First-principles data

In3AlNP3 [P3m1]
functional: MACE-MPA-0 (machine-learned potential)
V/N: 22.0 Å³ per atom

B4NP2As [P3m1]
functional: GFN1-xTB (tight binding)
V/N: 10.8 Å³ per atom

tetragonal La₂Rh₄Si₄ON [P4/mmm, #123]
functional: DFT-PBEsol
V/N: 15.7 Å³ per atom

trigonal Fr₂KI₃ [P3̄m1, #164], P3m1 site ordering, fraction of unlike pairs = 33%
functional: DFT-PBEsol
V/N: 53.2 Å³ per atom